Computed values

| Formula | Space group | System | Functional | Remark | Result |
|---|---|---|---|---|---|
| rhombohedral ordered Ca2NBr0.5I0.5 | R-3m, rhombohedral | - | PET-MAD-S 1.6 (machine-learned potential) | - | wavenumber of the lowest-lying optical phonon at the Brillouin zone centre (negative if imaginary) 57.47 1/cm |
| MgLa2GeO6 | R-3 | +1% uniaxial strain along [11-20] | PBEsol | without LO-TO splitting | highest optical phonon frequency at Γ 699 1/cm |